SrHN in I4mm, (110) surface, 10.6 Å film / DFT-PBEsol / E_vac − E_CBM: 1.31 eV
Tl2PtCl4Br2 in I4/mmm, (101)-oriented surface, slab thickness = 5.7 Å / HISS / ionisation energy: 7.84 eV
Ti6C2N in P4_2/mnm, (100)-oriented surface, slab thickness = 9.9 Å / HISS / calculated bandgap energy: 0.00 eV
MgAs2O6 in P-31m, (11-20)-oriented surface, slab thickness = 7.2 Å / SCAN+rVV10 (remark: doubtful: it includes the strain energy of another functional's geometry) / surface energy: 1.63 J m-2
Sn5BiSe6 in C2/m / hybrid DFT (HSE06) / calculated bandgap energy: 0.00 eV
NaAlSe2 in C2/c / hybrid DFT (HSE06) / calculated widest DOS gap near the Fermi level E_F: 3.613 eV / calculated gap between the highest occupied and lowest unoccupied levels: 3.613 eV
Sr2Pb4O4Br3Cl in P1 / r²SCAN+rVV10 / average bond length from Br to its 2 closest atoms: 3.020 Å
ordered BaS0.8Te0.2 in I4/m / DFT (r2SCAN) (remark: doubtful) / average electron effective mass: 0.44 mₑ
InAl2P2Sb in Imm2, (100) surface, 12.3 Å film / hybrid DFT (HSE06) / surface energy: 0.61 J m-2
Ca3Au8Sn3 in P-1, V_Au^{0} (10-fold site), 28-site supercell, all Δμ = 0 relative to the elemental phases / vdW-DF2 (remark: doubtful: it includes the strain energy of another functional's geometry) / ΔE_f: -0.19 eV
CsNaHgF6 in P312, (11-20)-oriented surface, slab thickness = 5.9 Å / hybrid DFT (HSE06) (remark: doubtful: this k-mesh is coarse for a metal) / ionisation energy: 8.19 eV
ZnInGeN3 in P2_1, Zn_Ge^{0}, calculated in a cell of 36 atoms / DFT-PBEsol (remark: doubtful: the moment doesn't fit the electron count, so bands are partly filled on this k-mesh) / total spin magnetic moment of the cell: 0.921 μ_B / largest local spin magnetic moment μ_spin: 0.185 μ_B